Calculated properties

Task: estimate the B2GP-PLYP-D3(BJ)//ωB97X-D3(BJ) result for the gas-phase dissociation HfCl3(OiPr) → HfCl3 + OiPr (remark: not checked against measurements).
Answer: bond cleavage energy at 0 K 5.61 eV